Computed values

amorphous SiO2 surface at a coverage of 4.1 OH per nm², C atom (in C2H8NSi; bonded to 3 H and N; one of 2 alike) of the adsorbed product of the step O-SiH(NMe2)2* → O-SiH2(NMe2)* + MeN=CH2 (earlier: SiH(NMe2)3 binds at O-H and loses NMe2 as HNMe2), coverage 0.69 per nm² / HSE06 ΔSCF on r²SCAN+rVV10 geometries (remark: its lab check passed, but had no case like this; one small patch, and a learned potential made the glass; the surface is metastable, as it has a lower form; the product may have lower forms) / BE(C 1s) relative to E_vac of the surface prior to adsorption (single-line experimental calibration): 291.42 eV
α-aluminum(III) oxide (R-3c), complex formed by substitutional carbon on the aluminum site and substitutional chlorine on the oxygen site (C_Al–Cl_O), charge +2, C1 symmetry, local vibrational mode: the 2nd highest of 3 / r²SCAN (remark: its lab check passed, but had no case like this) / harmonic frequency: 1434 cm-1 / harmonic wavenumber ν̃ with the defect's carbon-12 atom replaced by carbon-13: 1392 cm-1
RuO4 adsorbed on O-precovered Ru(0001) with 9.8 O atoms per nm², 1.02 nm² cell / r²SCAN+rVV10//rev-vdW-DF2 (remark: the same calculation in rev-vdW-DF2 missed its lab check on clean surfaces) / Ead (negative = bound): -3.00 eV
niobium trialuminide (I4/mmm), niobium on the aluminum site (Nb_Al), the 2b Al site, D022 structure / r²SCAN + dilute-defect thermodynamics (remark: not checked against measurements) / effective energy of formation of the defect at low temperature, stoichiometric crystal: 1.87 eV
alpha-diarsenic triselenide, sodium at an interstitial site (Na_i), with the pure elements as reservoirs / HSE (remark: a lower state may be missing; not checked against measurements) / formation energy ΔEf with the Fermi level at the center of the bandgap: -1.24 eV / preferred defect charge q with the electron chemical potential at mid-gap: 1 e / formation energy at the VBM for charge state +1: -2.27 eV
Ti-doped antipolar orthorhombic Pbca Hf0.5Zr0.5O2 with 6.25% of the cation sites occupied by Ti, clamped to the polar phase's (001) plane at -1% biaxial strain, in its own lowest orientation, one quasi-random Hf15Zr15Ti2O64 cell / r²SCAN (remark: not checked against measurements) / energy relative to the polar orthorhombic Pca2_1 film: -15.7 meV per formula unit
amorphous Si3N4 film surface with NH2 and NH site densities of 4.3 and 4.3 nm⁻², respectively, reaction NH2* + CF3COOH → O2CCF3* + NH3, 1.16 nm² cell, gas at 10 Pa / transition-state theory on rev-vdW-DF2//r²SCAN+rVV10 (remark: this method missed its lab check on sticking probabilities; its edge-sharing tetrahedra may be unusually reactive; one patch of a glass that a learned potential made; the slab has a lower form) / Arrhenius activation energy of the reaction from the adsorbed state at 250 °C: 0.61 eV / lg(k/s⁻¹) for the reaction starting from the adsorbed state, 250 °C: 6.7 / lg(k_rev/s⁻¹), T = 250 °C: 2.7 / lg of the reactive collision probability at the surface at 250 °C: -3.2
amorphous indium-gallium oxide (1:5 In:Ga), Ga atom (bonded to 4 O; 3.55 Å from the defect) at an O vacancy (charge +2; the missing O was bonded to 3 Ga; nearest metals Ga at 2.1 Å, Ga at 2.6 Å, Ga at 2.7 Å, Ga at 3.1 Å and Ga at 3.4 Å) / HSE06 on r²SCAN geometries (remark: such values missed their lab check; a learned potential made the glass; includes a lasting rearrangement of the glass) / gallium-71 quadrupolar coupling C_Q: -19.2 MHz
2×1-reconstructed Si(100) surface with each dimer atom capped by a single hydrogen atom, reaction Si-H* + GaEt3 → Si-GaEt2* + C2H6 (ligand exchange on a hydrogen-ended surface), 1.18 nm² cell / HSE06-D3(BJ)//r²SCAN+rVV10 (remark: not checked against measurements) / binding energy of the reactant to the surface (negative if bound): -0.77 eV / overall reaction energy ΔE (isolated reactants → isolated products): -1.25 eV / net energy change for adsorption plus surface reaction, starting from separated reactants and excluding product desorption: -1.48 eV / energy of desorption of the volatile reaction product: 0.23 eV
vacancy-compensated Cd-doped Pca2₁ Hf0.5Zr0.5O2, Cd on 3.12% of cation sites and vacancies on 1.56% of O sites, stress-free, one quasi-random Zr16Hf15CdO63 cell / r²SCAN+rVV10 (remark: not checked against measurements) / lattice parameter a: 5.250 Å / b-axis lattice parameter: 5.042 Å / lattice constant c: 5.082 Å
the gas-phase ligand exchange TaI5 + AlH(CH3)2 → TaHI4 + Al(CH3)2I / ωB97X-D3(BJ) / new Ta–H bond length in the first product: 1.72 Å / first-product Mayer bond order for the newly created Ta–H bond: 0.93 / q_Ta (Hirshfeld, product 1): 0.34 e / length of the new aluminum–iodine bond in the second reaction product: 2.47 Å / second-product Mayer bond order for the newly created Al–I bond: 1.13 / Al Hirshfeld charge (product 2): 0.53 e
amorphous In-Zn oxide (In:Zn = 1:1), O atom (neighbours Zn at 1.95 Å (which has 4 O), In at 2.05 Å (5 O), In at 2.11 Å (6 O)), defect-free, quenched sample 1, 1 eV broadening, energy scale calibrated to ZnO's measured peak / LAK with a full core hole on r²SCAN geometries (remark: not checked against measurements; a learned potential made the glass) / O K-edge XAS peak cross-section (1st of 3 peaks): 0.93 Mb / σ_abs at O K-edge peak 2 of 3: 0.75 Mb / absolute height of the 3rd of 3 oxygen K-edge absorption peaks: 0.49 Mb
the gas-phase dissociative electron attachment e⁻ + SnHBr → SnBr + H⁻ / ωB97M-V//ωB97X-D3(BJ) (remark: not checked against measurements) / thermochemical threshold Eth(0 K): 1.73 eV
monoclinic ZrO2 (P21/c), Ge on Zr's site, charge -1, spin 1/2, about C1 symmetry, nucleus: Zr with 7 O at 2.04 to 2.28 Å, 3.65 Å from the atom with the most spin / PBEsol on HSE06 geometries (remark: this charge is never the stable one) / CQ(⁹¹Zr): -21.3 MHz / atomic spin population (Voronoi partitioning): 0.014 electrons
amorphous phase of InGaZnO4 (270 K/ps quench), O atom (bonded to 3 In and 1 Zn; 2.98 Å from the defect) at interstitial H (charge +1; as a hydroxyl; nearest metals In at 2.7 Å, Zn at 2.8 Å, In at 2.8 Å, In at 3.1 Å and In at 3.1 Å) / r²SCAN (remark: such values missed their lab check; a learned potential made the glass; includes a lasting rearrangement of the glass; the sign means little, as η is near 1) / C_Q(¹⁷O): -1.74 MHz / electric-field-gradient (EFG) asymmetry η: 0.94
molybdenum (Im-3m), freestanding (110) thin film (t = 1.12 nm), 5 atomic layers, with 7.1 H atoms/nm² adsorbed in an ordered layer on the top face, 300 K, current along [001] / r²SCAN (remark: not checked against measurements) / width-normalized ballistic conductance at ΔEF = -0.2 eV: 16.0 G₀/nm / width-normalized ballistic conductance at ΔEF = -0.1 eV: 15.6 G₀/nm / width-normalized ballistic conductance at ΔEF = +0.1 eV: 17.0 G₀/nm / width-normalized ballistic conductance at ΔEF = +0.2 eV: 18.6 G₀/nm